an O vacancy with 2 Y in place of 2 Hf beside it near the interface of monoclinic HfO2(001) on amorphous SiO2, 0.2 Å into the monoclinic HfO2 from interface 1 by hybrid DFT (HSE06) (remark: one site in one model; a metastable level; this method missed its lab check) => E(-1/-2) − Ev, m-HfO2 3.27 eV